First-principles data

r²SCAN+rVV10 with HSE06 band edges predicts that the copper(111)–tungsten diselenide monolayer interface (remark: this method failed a lab check: a barrier's change between two contacts, against spectra) has an electron barrier of 0.633 eV and a hole barrier of 1.116 eV.
r²SCAN+rVV10 with HSE06 band edges gives a tetragonal molybdenum disilicide (001)/anti-Ruddlesden-Popper Ca4P2O(001) Schottky contact (remark: this method failed a lab check: a barrier's change between two metals on one substrate) an electron barrier of 0.35 eV and a hole barrier of 1.68 eV.
r²SCAN with HSE06 band edges gives ZrRuSi/diamond(111) (remark: this method failed its lab check) an electron barrier of 4.15 eV and a hole barrier of 1.15 eV.
r²SCAN+rVV10 with HSE06 band edges predicts that the rhenium(0001)–MoSi2N4 monolayer interface (remark: this method failed a lab check: a barrier's change between two contacts, against spectra) has an electron barrier of 0.313 eV and a hole barrier of 2.064 eV.
r²SCAN+rVV10 with HSE06 band edges gives a hexagonal tantalum disulfide (0001)/tetragonal Si3Ge(110) [diamond structure (100)] Schottky contact (remark: this method failed a lab check: a barrier's change between two metals on one substrate) an electron barrier of 0.13 eV and a hole barrier of 0.69 eV.
r²SCAN+rVV10 with HSE06 band edges gives Pm-3m TmAu(100) on P21 HfZrO4(001) [ferroelectric hafnia (100)] (remark: this method failed a lab check: a barrier's change between two metals on one substrate; 4f levels left out) an electron barrier of 1.10 eV and a hole barrier of 4.62 eV.
r²SCAN with HSE06 band edges predicts that AuZn/germanium(001) (remark: this method failed its lab check) has an electron barrier of 0.68 eV and a hole barrier of -0.03 eV.
r²SCAN+rVV10 with HSE06 band edges gives CuPd(110) on paratellurite-structured tellurium dioxide (101) an electron barrier of 1.62 eV.